Simulation summary

[PBE+U] Sr2Cu2CoO5 [C2]: V/N = 13 Å3/atom
[GGA-PBE] La2NiMnS6 [Fm-3m]: electronic density of states near the Fermi level (within about 0.2 eV) = 0.340 states/eV per atom, near-EF spin polarization = -15.16 %, largest atomic spin magnetic moment = 3.206 Bohr magnetons